First-principles data

tetragonal Ta4Mo3 in I4/mmm, No. 139, neutral vacant Mo site (site 2 of 2), 35-atom supercell, Mo-rich conditions; HSE06 (remark: doubtful: it includes the strain energy of another functional's geometry); defect formation energy 3.4 eV
orthorhombic Sr2Ir2CuSi3 in Amm2, No. 38, neutral O in an interstitial position, relative to the pure elements, supercell of 32 atoms; MACE-MPA-0 (machine-learned potential); defect formation energy -3.4 eV